DFT results

When tetragonal barium tin titanium oxide Ba2SnTiO6 (space group P4/mmm) (+4.5% biaxial strain in the (001) plane) is calculated with DFT (PBE), the unit-cell parameter a is 6.064 Å, the lattice parameter c is 4.014 Å, the ρ is 6.043 g/cm^3, the mean nearest-neighbor separation is 2.224 Å, the smallest first-neighbour distance of titanium is 2.007 Å and the longest Ti–X distance (X = first-shell neighbor) is 2.083 Å.

We ran PBE+D3 on beta-Si3N4 (space group P63/m) (+1.6% biaxial strain in the (0001) plane, other dimensions held) and found that its strain-induced change in total energy is 9.597 meV atom⁻¹ and its average in-plane stress (tensile positive) is 8.844 GPa.

We ran PW91+U on cubic ErHF (space group F-43m) (at 12 GPa) and found that its atomic volume is 12.2 Å³/atom.

When orthorhombic scandium indium nitride Sc5InN6 (space group Cmmm) (+1.5% biaxial strain in the (100) plane) is calculated with DFT (PBE), the unit-cell parameter a is 4.509 Å, the unit cell dimension b is 13.88 Å, the lattice parameter c is 4.619 Å, the ρ is 4.867 g/cm^3, the mean nearest-neighbor separation is 2.242 Å and the smallest first-neighbour distance of indium is 2.255 Å.

When InGaAlN3 (space group Imm2) is calculated with DFT (PBEsol) (remark: doubtful), the static k value is 11.0.

When monoclinic SnGe2O6 (space group C2) (P1 order with 33% unlike pairs) is calculated with MS2 (remark: doubtful: it includes the strain energy of another functional's geometry), the ΔE relative to the C2 ordered structure (67% unlike pairs) is 8.875 meV atom⁻¹.

When AgIn (space group C2/m) is calculated with DFT (r2SCAN), the smallest first-neighbour distance of silver is 2.864 Å and the longest Ag–X distance (X = first-shell neighbor) is 3.561 Å.

We ran MACE-MPA-0 (machine-learned potential) on cubic iron rhodium nitride Fe3RhN (space group Pm-3m) (+1.6% biaxial strain in the (111) plane, other dimensions held) and found that its strain-induced change in total energy is 6.470 meV atom⁻¹ and its average in-plane stress (tensile positive) is 5.595 GPa.

When rutile NiF2 (space group P42/mnm) is calculated with r2SCAN+rVV10, the net spin moment is 0.00 Bohr magnetons per atom.

When BiRuO3 (space group R3c) (+2% biaxial strain in the (0001) plane) is calculated with WC, the mean density of states in a window of roughly ±0.2 eV centred on EF is 0.617 states/eV per atom.

When trigonal yttrium scandium aluminum nitride Y3Sc2AlN6 (space group P3m1) (P3m1 order with 21% unlike pairs) is calculated with DFT (LDA) (remark: doubtful: it includes the strain energy of another functional's geometry), the formation enthalpy is -1.95 eV per atom.

We ran MACE-MPA-0+D3(BJ) (machine-learned potential) on monoclinic SnCdGe2O7 (space group C2) and found that its lowest optical-branch frequency at the BZ center (negative for an imaginary mode) is 37.66 cm-1.